Compound & Symmetry & Case & measured & Functional & Remark & Result \\
\hline
monoclinic Ni$_3$Sn$_2$Sb$_2$ & No. 12 & - & - & DFT-PBEsol & - & density of states within about 0.2 eV of the Fermi energy 0.432 states/eV per atom \\
trigonal In$_2$NP & No. 164 & - & - & DFT-r2SCAN & - & density of states within about 0.2 eV of the Fermi energy 0.336 states/eV per atom \\
TiMoS4 & P-6m2 & - & - & DFT (LDA) & doubtful & density of states within about 0.2 eV of the Fermi energy 0.230 states/eV per atom \\
rhombohedral In$_2$CTe & No. 160 & +1% biaxial strain in the (0001) plane & - & DFT-PBEsol & - & density of states within about 0.2 eV of the Fermi energy 0.017 states/eV per atom; ΔE vs. the undeformed cell 1.924 meV atom⁻¹; avg. in-plane stress (+ = tension) 1.308 GPa \\
rhombohedral Ni$_3$Cu$_3$Sn$_2$ & No. 166 & - & - & DFT-PBE & - & density of states within about 0.2 eV of the Fermi energy 0.434 states/eV per atom \\
NbSF2 & P4/mmm & - & - & DFT-PBE & - & density of states within about 0.2 eV of the Fermi energy 0.466 states/eV per atom; Fermi velocity averaged over the Fermi surface 4.949 10⁵ m/s \\
AlB2-type hafnium diboride & - & +3% uniaxial strain along [0001] & - & DFT-r2SCAN & - & density of states within about 0.2 eV of the Fermi energy 0.091 states/eV per atom; ΔE vs. the undeformed cell 10.51 meV atom⁻¹; uniaxial stress (+ tensile, − compressive) 11.97 GPa \\
tetragonal molybdenum monoarsenide & No. 109 & on the lattice of NbAs & - & DFT (LDA) & - & density of states within about 0.2 eV of the Fermi energy 0.757 states/eV per atom; Fermi velocity averaged over the Fermi surface 3.318 10⁵ m/s; G$_{VRH}$ 78.85 GPa; E$_{VRH}$ 200.9 GPa; elastic modulus C$_{11}$ 244.3 GPa; elastic modulus C$_{12}$ 117.4 GPa \\
TiIrO4 & Cmmm & - & - & LDA (VWN) & - & density of states within about 0.2 eV of the Fermi energy 0.367 states/eV per atom \\
Ba2TiRuO6 & P4/mmm & - & - & DFT-PBE & - & density of states within about 0.2 eV of the Fermi energy 0.370 states/eV per atom; spin polarization near the Fermi level 10.02 %; highest spin magnetic moment among all atomic sites 0.275 Bohr magnetons \\
tetragonal InNaO & No. 123 & +2% biaxial strain in the (001) plane, other dimensions held & - & DFT-PBEsol & - & density of states within about 0.2 eV of the Fermi energy 0.220 states/eV per atom; Fermi velocity averaged over the Fermi surface 5.604 10⁵ m/s; ΔE vs. the undeformed cell 3.289 meV atom⁻¹; avg. in-plane stress (+ = tension) 1.690 GPa \\
orthorhombic WAl & No. 65 & on the lattice of NbAl & - & AM05 & - & density of states within about 0.2 eV of the Fermi energy 0.740 states/eV per atom; Fermi velocity averaged over the Fermi surface 5.934 10⁵ m/s \\
trigonal MoSi$_3$C$_4$ & No. 156 & +1.5% shear strain between [11-20] and [1-100] & - & GFN1-xTB (tight binding) & - & density of states within about 0.2 eV of the Fermi energy 0.426 states/eV per atom; ΔE vs. the undeformed cell 0.688 meV atom⁻¹; τ 1.280 GPa \\
ordered W$_{0.5}$Mo$_{0.5}$Te$_2$ & - & free-standing 2D crystal & - & DFT-PBE & - & density of states within about 0.2 eV of the Fermi energy 0.171 states/eV per atom \\
layered perovskite Sr2RuO4 & I4/mmm & - & - & DFT-PBEsol & - & density of states within about 0.2 eV of the Fermi energy 0.492 states/eV per atom; spin polarization near the Fermi level 7.33 %; highest spin magnetic moment among all atomic sites 0.117 Bohr magnetons \\
tetragonal BaCaNb$_2$O$_6$ & No. 123 & +0.75% biaxial strain in the (110) plane & - & DFT-PBEsol & - & density of states within about 0.2 eV of the Fermi energy 0.251 states/eV per atom; ΔE vs. the undeformed cell 1.170 meV atom⁻¹; avg. in-plane stress (+ = tension) 2.145 GPa \\
monoclinic Bi$_2$SbGaTe$_6$ & No. 8 & - & - & DFT (LDA) & doubtful & density of states within about 0.2 eV of the Fermi energy 0.140 states/eV per atom \\
trigonal VTa$_2$NbN$_4$ & No. 156 & - & - & DFT (LDA) & - & density of states within about 0.2 eV of the Fermi energy 0.347 states/eV per atom \\
SrNbO3 & Pm-3m & on the lattice of SrTiO3 & - & DFT-PBE & - & density of states within about 0.2 eV of the Fermi energy 0.217 states/eV per atom \\
tetragonal MnFeCo$_6$ & No. 123 & -2.4% uniaxial strain along [110] & - & DFT-r2SCAN & - & density of states within about 0.2 eV of the Fermi energy 0.724 states/eV per atom; spin polarization near the Fermi level -28.10 %; highest spin magnetic moment among all atomic sites 2.838 Bohr magnetons \\
cubic Ta$_3$Pb & No. 223 & - & - & DFT-PBEsol & - & density of states within about 0.2 eV of the Fermi energy 1.046 states/eV per atom \\
Co2SiGe & Pmc21 & -1.6% uniaxial strain along [100] & - & DFT-PBE & - & density of states within about 0.2 eV of the Fermi energy 0.700 states/eV per atom; ΔE vs. the undeformed cell 1.051 meV atom⁻¹; uniaxial stress (+ tensile, − compressive) -1.611 GPa \\
rhombohedral Mn$_2$Fe$_5$ & No. 166 & +4.5% uniaxial strain along [0001], other dimensions held & - & DFT (LDA) & doubtful & density of states within about 0.2 eV of the Fermi energy 1.836 states/eV per atom \\
rhombohedral yttrium nickelate & No. 167 & on the lattice of LaNiO3 & unstrained YNiO3 (monoclinic perovskite, P21/c): ordered moment = 1.4 μB (for Ni, Ni2+ site of charge-disproportionated structure) & DFT-PBEsol & - & density of states within about 0.2 eV of the Fermi energy 0.343 states/eV per atom; spin polarization near the Fermi level -26.12 %; highest spin magnetic moment among all atomic sites 0.488 Bohr magnetons \\